At the r²SCAN level, rhombohedral Ir8Y3Zr (R3m, rhombohedral) shows a CIELAB lightness L* of 85, a color coordinate a* of 2, a CIELAB b* of -3 and a C*_ab of 3. According to r²SCAN, NiZnSn (F-43m) has a CIELAB lightness L* of 74, a color coordinate a* of 9, a CIELAB b* of -6 and a C*_ab of 11. At the r²SCAN level, orthorhombic Ag2Sr (Imma, orthorhombic) shows a CIELAB lightness L* of 85, a color coordinate a* of -3, a CIELAB b* of 0.00 and a C*_ab of 3. According to r²SCAN, Sr2Pt3AlGe4 (P-4m2) has a CIELAB lightness L* of 74, a color coordinate a* of 3, a CIELAB b* of 6 and a C*_ab of 7. According to r²SCAN, Mg2Au5Ge (Cmmm) has a CIELAB lightness L* of 90, a color coordinate a* of 0.00, a CIELAB b* of 3 and a C*_ab of 3. According to r²SCAN, orthorhombic NiPt3Sc2 (Cmmm, orthorhombic) has a CIELAB lightness L* of 79, a color coordinate a* of -2, a CIELAB b* of 1 and a C*_ab of 2. At the r²SCAN level, cubic MgNi4Pr (F-43m, cubic) shows a CIELAB lightness L* of 80, a color coordinate a* of 3, a CIELAB b* of 9 and a C*_ab of 9. At the r²SCAN level, orthorhombic Nb6SnZn (Cmmm, orthorhombic) shows a CIELAB lightness L* of 82, a color coordinate a* of -1, a CIELAB b* of 4 and a C*_ab of 5. At the r²SCAN level, tetragonal Ga4Ni3PtY2 (P-4m2, tetragonal) shows a CIELAB lightness L* of 78, a color coordinate a* of 2, a CIELAB b* of 1 and a C*_ab of 2. According to r²SCAN+rVV10, tetragonal AsLa4Se3 (I4/mmm, tetragonal) has a CIELAB lightness L* of 49, a color coordinate a* of -13, a CIELAB b* of -4 and a C*_ab of 14. At the r²SCAN level, orthorhombic Fe3Ni5 (Cmmm, orthorhombic) shows a CIELAB lightness L* of 84, a color coordinate a* of -1, a CIELAB b* of 2 and a C*_ab of 2. At the r²SCAN level, hexagonal AuN2Sc4Sn (P-6m2, hexagonal) shows a CIELAB lightness L* of 73, a color coordinate a* of 3, a CIELAB b* of 8 and a C*_ab of 8. At the r²SCAN level, orthorhombic Mo3TaW4 (Pmmm, orthorhombic) shows a CIELAB lightness L* of 80, a color coordinate a* of 2, a CIELAB b* of 1 and a C*_ab of 2. According to r²SCAN, monoclinic Ga5La4Pt2 (P2/m, monoclinic) has a CIELAB lightness L* of 79, a color coordinate a* of 2, a CIELAB b* of 6 and a C*_ab of 6. At the r²SCAN level, rhombohedral La5N8Zr3 (R-3m, rhombohedral) shows a CIELAB lightness L* of 46, a color coordinate a* of -6, a CIELAB b* of -14 and a C*_ab of 15. According to r²SCAN, tetragonal CLa4Sn2 (I4/mmm, tetragonal) has a CIELAB lightness L* of 71, a color coordinate a* of -1, a CIELAB b* of 1 and a C*_ab of 2. At the r²SCAN level, skutterudite rhodium triarsenide shows a CIELAB lightness L* of 76, a color coordinate a* of 0.00, a CIELAB b* of -3 and a C*_ab of 3. According to r²SCAN, tetragonal Au2InPt (I-4m2, tetragonal) has a CIELAB lightness L* of 76, a color coordinate a* of 0.00, a CIELAB b* of 0.00 and a C*_ab of 0.00. At the r²SCAN+rVV10 level, tetragonal Cs2Hg2I4Sn (I4/mmm, tetragonal) shows a CIELAB lightness L* of 59, a color coordinate a* of 0.00, a CIELAB b* of 4 and a C*_ab of 4. According to r²SCAN, orthorhombic Ga4MoTi3 (Pmn21, orthorhombic) has a CIELAB lightness L* of 77, a color coordinate a* of 1, a CIELAB b* of 2 and a C*_ab of 2. At the r²SCAN level, tetragonal InMg4 (I4/m, tetragonal) shows a CIELAB lightness L* of 95, a color coordinate a* of 0.00, a CIELAB b* of 0.00 and a C*_ab of 0.00. At the r²SCAN level, hexagonal Ni2SiZr (P63/mmc, hexagonal) shows a CIELAB lightness L* of 73, a color coordinate a* of -6, a CIELAB b* of 2 and a C*_ab of 6. At the r²SCAN level, LaNi2Ge3 (I4/mmm) shows a CIELAB lightness L* of 73, a color coordinate a* of 1, a CIELAB b* of 1 and a C*_ab of 1. At the r²SCAN level, trigonal AlGaNi4Ti2 (P-3m1, trigonal) shows a CIELAB lightness L* of 80, a color coordinate a* of 0.00, a CIELAB b* of 2 and a C*_ab of 2.